Simulation summary

formula & space group & functional & result \\
\hline
ordered LuTa$_{0.5}$Nb$_{0.5}$Se$_{4}$ & P2, #3 & HSE & calculated E$_{gap}$ 0.97 eV \\
In$_{2}$Ga$_{2}$P$_{3}$Bi & Cmm2, #35 & PET-OMAD-S (machine-learned potential) & Voigt–Reuss–Hill shear modulus 26.45 GPa; E$_{VRH}$ 68.99 GPa; Voigt-Reuss-Hill Poisson ratio ν$_{VRH}$ 0.304; polycrystalline P-wave velocity 4.128 km s⁻¹; transverse acoustic velocity v$_{T}$ in polycrystalline form 2.189 km s⁻¹; Debye temperature derived from elastic moduli 248.3 K \\